| Formula | Method | Remark | Result |
|---|---|---|---|
| tetragonal CuGaS2(110) on tetragonal Si3Ge(112) [diamond structure (110)] | HSE | not checked against measurements | valence-band offset (CuGaS2 minus Si3Ge) -0.90 eV; conduction-band offset (CuGaS2 minus Si3Ge) 0.45 eV |
| tetragonal CuGaTe2(103) on tetragonal CuInSe2(103), coincidence cell 2 | HSE | not checked against measurements | valence-band offset (CuGaTe2 minus CuInSe2) 0.47 eV; conduction-band offset (CuGaTe2 minus CuInSe2) 0.94 eV |